crystal & space group & method & B0 [GPa] \\
\hline
cubic LiPtIn2 & Fm-3m, #225 & r²SCAN & 101 \\